Task: estimate the rev-vdW-DF2 result for Mo1 Te4 Ti1 in P-3m1.
Answer: electronic density of states near the Fermi level (within about 0.4 eV) 0.418 states/eV per atom

Task: estimate the r2SCAN+rVV10 result for Cu2 Ru4 Ta3 Ti3 in P-3m1 (remark: doubtful: the average over energy may be far from the value at the Fermi level itself, and can even change the other way).
Answer: electronic density of states near the Fermi level (within about 0.4 eV) 0.507 states/eV per atom

Q: What does PBE+D3(BJ) give for Hf4 S2 Se3 Te3 in P3m1 (-2% uniaxial strain along [1-100])?
A: The electronic density of states near the Fermi level (within about 0.4 eV) is 0.213 states/eV per atom, the energy relative to the unstrained structure is 2.897 meV per atom and the applied uniaxial stress (σ > 0 for tension) is -1.786 GPa.

Task: estimate the DFT (PBEsol) result for HfTi2TaN4 in P3m1 (+1.8% shear strain between [0001] and [1-100]).
Answer: electronic density of states near the Fermi level (within about 0.4 eV) 0.375 states/eV per atom

Task: estimate the DFT (LDA) result for Ru4Pt2NiAl7 in P4mm.
Answer: electronic density of states near the Fermi level (within about 0.4 eV) 0.450 states/eV per atom

Q: What does PW91 give for N6 Nb5 Ti1 in R32?
A: The electronic density of states near the Fermi level (within about 0.4 eV) is 0.304 states/eV per atom.

Q: What does AM05 give for Sr2Ni5Cd5 in P-6m2 (remark: doubtful)?
A: The electronic density of states near the Fermi level (within about 0.4 eV) is 0.745 states/eV per atom.

Task: estimate the revPBE result for klockmannite copper monoselenide in P6<sub>3</sub>/mmc (+1.6% biaxial strain in the (0001) plane).
Answer: electronic density of states near the Fermi level (within about 0.4 eV) 0.373 states/eV per atom

Task: estimate the PW91 result for molybdenum diboride (MoB<sub>2</sub>) in P6<sub>3</sub>/mmc (at 8 GPa).
Answer: electronic density of states near the Fermi level (within about 0.4 eV) 0.287 states/eV per atom

Q: What does PBEsol+D3(BJ) give for As1 Na3 Te4 in I-42m (at 3 GPa)?
A: The electronic density of states near the Fermi level (within about 0.4 eV) is 0.335 states/eV per atom.

Q: What does PW91 give for Ge1 O8 Si1 W2 in P3m1 (on the lattice of Hf2GeSiO8) (remark: doubtful)?
A: The electronic density of states near the Fermi level (within about 0.4 eV) is 0.320 states/eV per atom.

Q: What does DFT (PBE) give for TaW2ReSe8 in Pmm2 (+1.6% uniaxial strain along [001], other dimensions held)?
A: The electronic density of states near the Fermi level (within about 0.4 eV) is 0.365 states/eV per atom.